Simulation summary

PbBiTe₄ (space group P3̄m1, #164), temperature: 600, bands: hse06, carriers: holes, doping: 19 | AMSET without the carriers' screening of phonons (r2SCAN's bands fitted to HSE06's, with spin-orbit coupling) | p-type carrier mobility at 600 K computed with AMSET 26 cm²/Vs | hole drift mobility along the second-best axis at T = 600 K from AMSET 30 cm²/Vs | POP share of the total hole scattering rate at 600 K (pure crystal) 81 % | Fröhlich scattering rate for holes in the pristine material at 600 K 122.8 per ps | μh (p = 10¹⁹ cm⁻³, 600 K, AMSET) 25 cm²/Vs | electrical conductivity σ computed with AMSET for 10¹⁹ cm⁻³ hole doping at 600 K 73 S/cm
HfBeSi (space group P6₃/mmc, #194) | G0W0@r2SCAN | hot-electron lifetime at 2 eV (G0W0) 21.2 fs | G₀W₀ IMFP for 2 eV electrons 14.8 nm | G₀W₀ IMFP for 5 eV electrons 1.9 nm | G0W0 quasiparticle lifetime of holes 2 eV below the Fermi level 18.4 fs | hot-hole inelastic mean free path λh at 2 eV from one-shot GW 8.3 nm